Simulation summary

Q: What does HSE give for Al3Co2PtZr3 [P-62m, no. 189] (remark: doubtful: it includes the strain energy of another functional's geometry)?
A: The E_f is -0.65 eV per atom.

Q: What does GGA-PBEsol give for C6NbSc3Ta2 [C2/m, no. 12]?
A: The E_f is -0.74 eV per atom.

Task: estimate the GGA-PBEsol result for Ba3HfO9Ti2 [Amm2, no. 38].
Answer: E_f -3.34 eV per atom

Task: estimate the BEEF-vdW result for Ag4MgNiPd3 [Imm2, no. 44].
Answer: E_f -0.11 eV per atom

Q: What does r²SCAN give for Y2SSeH2 [P-3m1]?
A: The E_f is -1.72 eV per atom.

Task: estimate the GGA-PBEsol result for IrNiSi [P4/nmm, no. 129].
Answer: E_f -0.51 eV per atom

Q: What does GGA-PBEsol give for BiO2 [C2/c, no. 15]?
A: The E_f is -1.06 eV per atom.

Task: estimate the DFT-LDA result for Si4TiW [C2/m, no. 12] (remark: doubtful: it includes the strain energy of another functional's geometry).
Answer: E_f -0.32 eV per atom

Q: What does PET-OMAD-S (machine-learned potential) give for Ir4SSb4Se3 [R3, no. 146]?
A: The E_f is -0.48 eV per atom.

Q: What does GGA-PBEsol give for As2BiGa5InSb3 [Pm, no. 6]?
A: The E_f is -0.11 eV per atom.

Q: What does r²SCAN give for BiRu8SbY6 [P2/m, no. 10]?
A: The E_f is -0.31 eV per atom.

Task: estimate the r2SCAN+rVV10 result for Al5Ni2Ru3 [P2/m, no. 10] (remark: doubtful: it includes the strain energy of another functional's geometry).
Answer: E_f -0.76 eV per atom

Task: estimate the r²SCAN result for BiP3Pd8 [Cm, no. 8].
Answer: E_f -0.42 eV per atom

Task: estimate the HSE result for MgTe2 [Pnnm, no. 58].
Answer: E_f -0.68 eV per atom

Q: What does r²SCAN give for Cr6Ge4MoV5 [C2, no. 5]?
A: The E_f is -0.18 eV per atom.

Task: estimate the LAK result for YLuH2O2S2 [Pm] (remark: doubtful: it includes the strain energy of another functional's geometry).
Answer: E_f -2.29 eV per atom